When Li8Cu3HgGe4 in P-43m is calculated with r²SCAN+rVV10, the volume per atom is 13.6 A^3/atom. We ran DFT (r2SCAN) on CaRu2O6 in P-31m and found that its formation enthalpy is -1.66 eV atom⁻¹. We ran DFT (r2SCAN) on metaboric acid in C2 and found that its piezoelectric d coefficient for hydrostatic loading is 5.5 pC/N, its minimum principal piezoelectric strain coefficient for a field along the polar axis is -5.6 pC/N, its maximum shear piezoelectric coefficient is 35.5 pC/N, its max. thickness-shear k² is 28.3 % and its thin-film sensor figure of merit (FOM) under substrate clamping is 25.0 GV/m. When CaV2O6 in Cmme (temperature: 300) is calculated with Boltzmann equation in PET-MAD, on a structure that the potential relaxed and DFT didn't, the relative coherence contribution to the lattice thermal conductivity at 300 K (BTE, machine-learned potential) is 28.20 %, the Γ_4ph/Γ_total of heat-carrying modes (300 K, BTE, ML potential) is 17.3 %, the κ-weighted median phonon MFP (MLIP, BTE, 300 K) is 7.8 nm, the lattice contribution to the a-axis thermal conductivity at 300 K (MLFF + BTE) is 1.37 W m⁻¹ K⁻¹, the lattice thermal conductivity along the b axis at 300 K from the Boltzmann transport equation with a machine-learning potential is 1.91 W m⁻¹ K⁻¹ and the κL,c(300 K) from MLIP + phonon BTE is 1.55 W m⁻¹ K⁻¹.